Calculated properties

PET-OMAD-S (machine-learned potential) predicts that Hf3TiW4As8 (Cm) has a shear modulus (Hill average) of 81.68 GPa, a Young's modulus (Hill average) of 206.9 GPa, a highest zone-centre vibration of the computed cell of 294.5 cm⁻¹, an energy of mixing from TiWAs2 and HfWAs2 in the Pmc21 structure of 6.380 meV/atom, a Poisson's ratio (Hill average) of 0.267 and a longitudinal speed of sound in a polycrystal of 4.731 km/s.
Stillinger-Weber (force field) predicts that Cd4SeSTe2 (Pm) has a shear modulus (Hill average) of 25.11 GPa, a Young's modulus (Hill average) of 64.18 GPa, a highest zone-centre vibration of the computed cell of 345.1 cm⁻¹, an energy of mixing from Cd2SeTe and Cd2STe in the R3m structure of 0.347 meV/atom, a Poisson's ratio (Hill average) of 0.278 and a longitudinal speed of sound in a polycrystal of 3.799 km/s.
SevenNet-l3i5 (machine-learned potential) predicts that NaRuPb2O6 (P2_1/c) has a shear modulus (Hill average) of 29.27 GPa, a Young's modulus (Hill average) of 74.70 GPa, a Poisson's ratio (Hill average) of 0.276, a longitudinal speed of sound in a polycrystal of 3.572 km/s, a transverse speed of sound in a polycrystal of 1.988 km/s and an elastic Debye temperature of 272.0 K.
PET-OMAD-S+D3(BJ) (machine-learned potential) gives Ag3AuAl4S2Te6 (P1) a shear modulus (Hill average) of 17.79 GPa, a Young's modulus (Hill average) of 47.54 GPa, a highest zone-centre vibration of the computed cell of 420.0 cm⁻¹, a Poisson's ratio (Hill average) of 0.336, a longitudinal speed of sound in a polycrystal of 3.502 km/s and a transverse speed of sound in a polycrystal of 1.740 km/s.
MACE-MPA-0+D3(BJ) (machine-learned potential) predicts that CsLiSnCl6 (P312) has a shear modulus (Hill average) of 6.42 GPa, a Young's modulus (Hill average) of 16.77 GPa, an elastic constant C11 of 29.00 GPa, an elastic constant C12 of 12.62 GPa, an elastic constant C13 of 9.89 GPa and an elastic constant C33 of 15.27 GPa.
PET-OMat-S (machine-learned potential) predicts that Li2BaSiSSe3 (Cm) has a shear modulus (Hill average) of 17.43 GPa, a Young's modulus (Hill average) of 44.86 GPa, a Poisson's ratio (Hill average) of 0.287, a longitudinal speed of sound in a polycrystal of 3.952 km/s, a transverse speed of sound in a polycrystal of 2.161 km/s and an elastic Debye temperature of 245.6 K.
PET-OMat-S (machine-learned potential) predicts that Fe2Co3Ga (P-3m1) has a shear modulus (Hill average) of 83.04 GPa, a Young's modulus (Hill average) of 216.8 GPa, an elastic constant C11 of 331.8 GPa, an elastic constant C12 of 128.2 GPa, an elastic constant C13 of 98.81 GPa and an elastic constant C33 of 355.5 GPa.
EAM (force field) gives AgCu (P4/mmm) a shear modulus (Hill average) of 28.47 GPa, a Young's modulus (Hill average) of 78.92 GPa, an elastic constant C11 of 145.3 GPa, an elastic constant C12 of 83.79 GPa, an elastic constant C13 of 113.6 GPa and an elastic constant C33 of 132.1 GPa.
MACE-MPA-0 (machine-learned potential) gives AgAu3O4 (P-1) a shear modulus (Hill average) of 19.99 GPa, a Young's modulus (Hill average) of 53.66 GPa, a highest zone-centre vibration of the computed cell of 551.4 cm⁻¹, an energy of mixing from AuO and AgO in the C2/c structure of -17.00 meV/atom, a Poisson's ratio (Hill average) of 0.342 and a longitudinal speed of sound in a polycrystal of 2.946 km/s.
PET-OMAD-S (machine-learned potential) gives SrLa2Ir6Si6 (Fmmm) a shear modulus (Hill average) of 98.09 GPa, a Young's modulus (Hill average) of 239.5 GPa, a highest zone-centre vibration of the computed cell of 402.7 cm⁻¹, an energy of mixing from SrIr2Si2 and LaIr2Si2 in the I4/mmm structure of 1.072 meV/atom, a Poisson's ratio (Hill average) of 0.221 and a longitudinal speed of sound in a polycrystal of 5.036 km/s.
rVV10 predicts that SnSe5 (C2/m) has a shear modulus (Hill average) of 15.43 GPa, a Young's modulus (Hill average) of 40.30 GPa and a Poisson's ratio (Hill average) of 0.306.
SOGGA gives Hg3SSe2 (Cmc2_1) a shear modulus (Hill average) of 14.15 GPa, a Young's modulus (Hill average) of 39.13 GPa, a Poisson's ratio (Hill average) of 0.383, a longitudinal speed of sound in a polycrystal of 3.053 km/s, a transverse speed of sound in a polycrystal of 1.331 km/s and an elastic Debye temperature of 148.4 K.
MACE-MPA-0 (machine-learned potential) gives Ru5Rh3Co4 (P3m1) a shear modulus (Hill average) of 141.1 GPa, a Young's modulus (Hill average) of 360.3 GPa, an elastic constant C11 of 510.5 GPa, an elastic constant C12 of 178.5 GPa, an elastic constant C13 of 148.6 GPa and an elastic constant C33 of 453.4 GPa.
PET-OMAD-S+D3(BJ) (machine-learned potential) predicts that MgHgPbSiP4 (I-4) has a shear modulus (Hill average) of 26.37 GPa, a Young's modulus (Hill average) of 70.29 GPa, an elastic constant C11 of 90.79 GPa, an elastic constant C12 of 58.65 GPa, an elastic constant C13 of 59.42 GPa and an elastic constant C33 of 94.36 GPa.
PBEsol predicts that ZrMnZn4 (F-43m) has a shear modulus (Hill average) of 75.84 GPa, a Young's modulus (Hill average) of 189.1 GPa, an elastic constant C11 of 226.3 GPa, an elastic constant C12 of 73.27 GPa, an elastic constant C44 of 75.38 GPa and a Poisson's ratio (Hill average) of 0.246.
SevenNet-l3i5 (machine-learned potential) gives Fe3Co (P4/nmm) a shear modulus (Hill average) of 79.58 GPa, a Young's modulus (Hill average) of 221.1 GPa, an elastic constant C11 of 410.5 GPa, an elastic constant C12 of 309.2 GPa, an elastic constant C13 of 304.3 GPa and an elastic constant C33 of 354.9 GPa.
PBEsol gives CdZn3Se4 (I-42m) a shear modulus (Hill average) of 24.47 GPa, a Young's modulus (Hill average) of 64.85 GPa, an elastic constant C11 of 82.19 GPa, an elastic constant C12 of 51.99 GPa, an elastic constant C13 of 51.76 GPa and an elastic constant C33 of 81.02 GPa.
PBEsol predicts that BaIn2Po4 (I422) has a shear modulus (Hill average) of 13.19 GPa, a Young's modulus (Hill average) of 33.32 GPa, an elastic constant C11 of 33.46 GPa, an elastic constant C12 of 16.62 GPa, an elastic constant C13 of 15.99 GPa and an elastic constant C33 of 49.32 GPa.
PET-MAD-S 1.6 (machine-learned potential) predicts that Ti2TaNbMo12 (I4/mmm) has a shear modulus (Hill average) of 78.17 GPa, a Young's modulus (Hill average) of 203.6 GPa, a highest zone-centre vibration of the computed cell of 262.6 cm⁻¹, an energy of mixing from TiNbMo6 and TiTaMo6 in the P4/mmm structure of -0.152 meV/atom, a Poisson's ratio (Hill average) of 0.302 and a longitudinal speed of sound in a polycrystal of 5.274 km/s.
MACE-MPA-0 (machine-learned potential) predicts that ScZrFeSiGe (Cm) has a shear modulus (Hill average) of 70.28 GPa, a Young's modulus (Hill average) of 177.3 GPa, a highest zone-centre vibration of the computed cell of 408.5 cm⁻¹, an energy of mixing from ScZrFeGe2 and ScZrFeSi2 in the C2/m structure of 6.591 meV/atom, a Poisson's ratio (Hill average) of 0.262 and a longitudinal speed of sound in a polycrystal of 6.080 km/s.
r²SCAN gives Ba2InGa3O8 (R-3m) a shear modulus (Hill average) of 24.99 GPa, a Young's modulus (Hill average) of 70.59 GPa, a Poisson's ratio (Hill average) of 0.412, a longitudinal speed of sound in a polycrystal of 5.220 km/s, a transverse speed of sound in a polycrystal of 2.017 km/s and an elastic Debye temperature of 282.3 K.
PET-MAD-S 1.6 (machine-learned potential) gives HfPd4Zn5 (P4/mmm) a shear modulus (Hill average) of 32.57 GPa, a Young's modulus (Hill average) of 90.15 GPa, an elastic constant C11 of 137.9 GPa, an elastic constant C12 of 130.5 GPa, an elastic constant C13 of 117.7 GPa and an elastic constant C33 of 156.7 GPa.
PBEsol gives Sr4Ti2MoRuO12 (I4/mmm) a shear modulus (Hill average) of 103.8 GPa, a Young's modulus (Hill average) of 263.4 GPa, a highest zone-centre vibration of the computed cell of 788.4 cm⁻¹, an energy of mixing from Sr2TiRuO6 and Sr2TiMoO6 in the P4/mmm structure of -41.96 meV/atom, a Poisson's ratio (Hill average) of 0.268 and a longitudinal speed of sound in a polycrystal of 7.507 km/s.
PET-OMAD-S (machine-learned potential) gives Ir2AuSi2 (I4/mmm) a shear modulus (Hill average) of 77.67 GPa, a Young's modulus (Hill average) of 206.7 GPa, an elastic constant C11 of 253.7 GPa, an elastic constant C12 of 206.9 GPa, an elastic constant C13 of 133.7 GPa and an elastic constant C33 of 381.4 GPa.